[r2SCAN] Re diffusion in bulk bcc Mo (remark: this method missed its lab check): migration energy of the Re–vacancy pair on Mo sites = 1.68 eV